DFT results

1. Cl1 N1 Zn2 in #156, neutral Cl vacancy (V_Cl), (0001) biaxial strain ε = +2% (indexed on the ordered crystal's axes), 36 atoms per cell: PBE+D3(BJ) (remark: doubtful: the moment doesn't fit the electron count, so bands are partly filled on this k-mesh) net spin moment of the cell 0.555 μB, largest spin moment on one atom 0.044 μB
2. sodium cobalt fluoride NaCoF4 in #65, O substitutional on F (O_F) (next to 1 Co), doped with 25% oxygen: LDA net spin moment of the cell 3 μB, largest spin moment on one atom 1.962 μB
3. Ge1 O8 Sn3 in #71, Bi substitutional on Sn (Bi_Sn) (site 2 of 2), 1 out of 6: r²SCAN+D3(BJ) (remark: doubtful) net spin moment of the cell 0.221 μB, largest spin moment on one atom 0.040 μB
4. O4 Si1 Ti1 in #150, Ag substitutional on Si (Ag_Si), 1 out of 6: LDA net spin moment of the cell 3 μB, largest spin moment on one atom 0.782 μB
5. lithium aluminum sulfide LiAlS2 in #160, Mg substitutional on Al (Mg_Al), 1 out of 7: PBE (remark: doubtful: the moment doesn't fit the electron count, so bands are partly filled on this k-mesh) net spin moment of the cell 0.593 μB, largest spin moment on one atom 0.110 μB
6. MgB2TiO6 in R-3, Sb substituting for Ti, 1 in 4: PBEsol net spin moment of the cell 1 μB, largest spin moment on one atom 0.300 μB
7. Ge3 N8 Si2 Sn1 in #6, neutral N vacancy (V_N) (site 3 of 8), 42-atom supercell: PBEsol (remark: doubtful: the moment doesn't fit the electron count, so bands are partly filled on this k-mesh) net spin moment of the cell 0.556 μB, largest spin moment on one atom 0.032 μB
8. O3 Si1 Zn1 in #155, Sb substitutional on Si (Sb_Si), 1 out of 8: PBE net spin moment of the cell 0.924 μB, largest spin moment on one atom 0.216 μB
9. calcite-type InBO3, neutral In vacancy (V_In), 40-atom supercell: LDA net spin moment of the cell 3 μB, largest spin moment on one atom 0.246 μB
10. cubic BaZrO3, In substitutional on Ba (In_Ba), 1 out of 7: LDA net spin moment of the cell 0.998 μB
11. S7 Se1 Sn2 Zr2 in #8, As substitutional on S (As_S) (site 5 of 5), 1 out of 14: r²SCANh net spin moment of the cell 1 μB, largest spin moment on one atom 0.419 μB
12. S2 Sb2 Sn1 Te2, neutral Sb vacancy (V_Sb) (next to 3 S and 3 Te) in a sheet, with -0.5% equibiaxial in-plane strain applied to a 28-atom cell: optB86b-vdW (remark: doubtful: the moment doesn't fit the electron count, so bands are partly filled on this k-mesh) net spin moment of the cell 0.555 μB, largest spin moment on one atom 0.038 μB
13. theta-Al2O3 in C2/m, neutral Al vacancy (6-fold site), 30-atom cell: PBEsol net spin moment of the cell 3 μB, largest spin moment on one atom 0.421 μB
14. barium strontium titanium oxide BaSrTi2O6 in #107, N substitutional on O (N_O) (site 2 of 2), doped with 16.7% nitrogen: LDA net spin moment of the cell 0.980 μB, largest spin moment on one atom 0.262 μB
15. CaCl2-type GeO2 in #58, N substitutional on O (N_O), -1% (100) epitaxial strain, dopant fraction 1/16: LDA net spin moment of the cell 1 μB, largest spin moment on one atom 0.682 μB
16. Al3 As2 Sb1 in #119, neutral Al on the Sb site (Al_Sb), 30-atom supercell: PBEsol net spin moment of the cell 1.999 μB, largest spin moment on one atom 0.141 μB
17. Ge2 N4 Si1 in #6, In substitutional on Ge (In_Ge) (site 3 of 4), 1 out of 12: r2SCAN (remark: doubtful: the moment doesn't fit the electron count, so bands are partly filled on this k-mesh) net spin moment of the cell 0.858 μB, largest spin moment on one atom 0.199 μB
18. M'-type YTaO4, N substitutional on O (N_O) (4-fold site), 1 out of 16: PBE net spin moment of the cell 1 μB, largest spin moment on one atom 0.473 μB
19. WMoTe4 in P-6m2, In substituting for Mo, 1 in 4: rev-vdW-DF2 (remark: doubtful) net spin moment of the cell 0.127 μB, largest spin moment on one atom 0.069 μB
20. willemite-II Si3N4, neutral N vacancy (V_N), 28-atom supercell: PBEsol+D3 net spin moment of the cell 1 μB, largest spin moment on one atom 0.201 μB
21. Ge1 Li4 O4 in #63, Al substitutional on Ge (Al_Ge), 1 out of 4: PBE+U net spin moment of the cell 1 μB, largest spin moment on one atom 0.224 μB
22. LuAl3O6 in R3, Hg substituting for Lu, 1 in 4: r2SCAN net spin moment of the cell 1 μB, largest spin moment on one atom 0.129 μB
23. indium gallium nitride In2GaN3 in #156, neutral native Ga interstitial (Ga_i), 36-atom supercell: LDA (remark: doubtful: the moment doesn't fit the electron count, so bands are partly filled on this k-mesh) net spin moment of the cell 0.671 μB, largest spin moment on one atom 0.153 μB
24. scandium gallium aluminum nitride Sc2GaAl3N6 in #8, neutral Sc vacancy (V_Sc) (site 1 of 2), 36-atom supercell: PBEsol (remark: doubtful) net spin moment of the cell 3 μB
25. In3P2As in P3m1, Ge substituting for P (site 1 of 2), 25% Ge: PBEsol (remark: doubtful) net spin moment of the cell 0.127 μB, largest spin moment on one atom 0.039 μB
26. cadmium zinc tin oxide CdZnSn2O6 in #146, In substitutional on Sn (In_Sn) (site 1 of 2), 1 out of 8: r2SCAN (remark: doubtful) net spin moment of the cell 0.000 μB, largest spin moment on one atom 0.000 μB
27. delafossite CuInO2 in #166, N substitutional on O (N_O), 1 out of 14: PBEsol net spin moment of the cell 1 μB, largest spin moment on one atom 0.162 μB
28. K2PtF6 in P-3m1, O substituting for F, 5.56% O: PBE net spin moment of the cell 1 μB, largest spin moment on one atom 0.690 μB
29. Cl1 N1 Zr1, Se substitutional on Cl (Se_Cl) in a sheet, 1 out of 8: PBE (remark: doubtful: the moment doesn't fit the electron count, so bands are partly filled on this k-mesh) net spin moment of the cell 0.778 μB, largest spin moment on one atom 0.419 μB
30. wurtzite AlAs, neutral Al on the As site (Al_As), 72-atom supercell: AM05 (remark: doubtful: the moment doesn't fit the electron count, so bands are partly filled on this k-mesh) net spin moment of the cell 0.504 μB, largest spin moment on one atom 0.041 μB
31. Mg4 Se3 Te1 in #160, Br substitutional on Se (Br_Se) (site 1 of 3), ε_biaxial = -3%, strain plane (0001) in the ordered-cell basis, doping level 1/12: HSE06 (remark: doubtful) net spin moment of the cell 0.000 μB, largest spin moment on one atom 0.000 μB
32. InGa5As6 in P1, neutral Ga vacancy (site 4 of 5), 24-atom cell: PBE (remark: doubtful) net spin moment of the cell 0.386 μB, largest spin moment on one atom 0.051 μB